Calculated properties

With LDA, we obtain for cubic K2RbBi [Fm-3m] (remark: doubtful: the cell and its end members may not have kept one structure) an excess enthalpy over a mechanical mixture of Fm-3m Rb3Bi and Fm-3m K3Bi of -20.61 meV per atom.